Calculations on the band of the skeletal bend at N bonded to two C and Si (mixed with the skeletal bend at Si bonded to two C, N and O; rock of CH3 bonded to C; one mode per cell) at the reacting site after the step O-H* + SiMe3(NEt2) → O-SiMe2(NEt2)* + CH4 on OH-terminated α-cristobalite SiO₂(101) with 4.9 single Si-OH groups per nm² (1.6 nm² per periodic cell) with rev-vdW-DF2 (remark: not checked against measurements; the product may have lower forms) yield an IR band intensity per simulation cell (electric field along the surface normal) of 38 km/mol.